Simulation summary

ordered CuIn0.25Ga0.25Al0.5O2 (space group P2/m, #10) by revPBE (remark: doubtful: it includes the strain energy of another functional's geometry) → formation energy referenced to the Pnnm phases of Cu2InAlO4 and Cu2GaAlO4 10.55 meV/atom